DFT results

| Formula | Symmetry | System | Functional | Remark | Result |
|---|---|---|---|---|---|
| MgPd₂Sr | R-3m | (11-20) facet, thickness t = 9.0 Å | BLYP | - | calculated E_g 0.0 eV |
| Al₂GaInN₄ | C2/m | (0 1 0) facet, thickness t = 6.0 Å | HISS | - | calculated E_g 1.2 eV |
| Sr2OTe | P4/nmm | neutral O interstitial, 32-atom cell | HSE | - | largest atomic shift in the host crystal 0.275 Å |
| AlBaFO₄Sr₂ | I4/mcm | - | GGA-PBEsol | - | calculated largest energy gap near the Fermi level 4.535 eV; calculated HOMO-LUMO energy gap ΔE_HL 4.535 eV |
| rhombohedral molybdenum diboride | - | - | r²SCAN | - | density of states within about 0.4 eV of the Fermi energy 0.285 states/eV per atom |
| tetragonal chromium monoboride | I4₁/amd | (1 0 0) facet, thickness t = 5.8 Å | GGA-PBEsol | - | surface energy per unit area 4.5 J m-2 |
| AsRhV | Pnma | (1 0 0) facet, thickness t = 12.1 Å | GGA-PBEsol | doubtful | mean nearest-neighbour distance 2.383 Å; z_max − z_min of the slab's atomic positions 10.24 Å; shortest interatomic contact 2.275 Å |
| AlAsIn₂N₂ | P3m1 | neutral nitrogen vacancy (V_N) (next to 4 In), 24-atom supercell, referenced to the pure elements | r2SCAN+SOC | doubtful: it includes the strain energy of another functional's geometry | energy of formation 1.6 eV |
| Ge₂LuO₈Ta | I-4 | oxygen-site nitrogen (N_O) (site 2 of 2), 1 of 16 replaced | r2SCAN+rVV10 | - | energy of substitution 4.7 eV |
| AuPd | C2/m | neutral interstitial hydrogen atom (Hᵢ), 36-atom supercell | HSE | doubtful: the average over energy may be far from the value at the Fermi level itself, and can even change the other way | density of states within about 0.4 eV of the Fermi energy 0.400 states/eV per atom |
| Ag₅La | F-43m | neutral lanthanum vacancy (V_La), 24-atom supercell | r2SCAN+SOC | - | density of states within about 0.4 eV of the Fermi energy 0.469 states/eV per atom |
| As₃Ga₂In₅Sb₄ | Cm | gallium-site germanium (Ge_Ga) (next to 1 As and 3 Sb), 1 of 6 replaced | LDA | doubtful: it includes the strain energy of another functional's geometry | energy of substitution 0.8 eV |
| CoCu₂Zr | I4/mmm | neutral cobalt on the copper site (Co_Cu), 36-atom supercell, referenced to the pure elements | BEEF-vdW | doubtful: it includes the strain energy of another functional's geometry | energy of formation -0.1 eV |
| Fr4OCl2 | I4/mmm | - | HSE | - | calculated largest energy gap near the Fermi level 1.255 eV; calculated HOMO-LUMO energy gap ΔE_HL 1.255 eV |
| AgBaGe₂Mg | I-4m2 | (1 0 0) facet, thickness t = 4.5 Å | GGA-PBEsol | - | surface energy per unit area 0.9 J m-2 |
| nickel(III) fluoride | R-3 | (11-20) facet, thickness t = 7.2 Å | r²SCAN | - | magnetic moment per atom 0.2 μB/atom |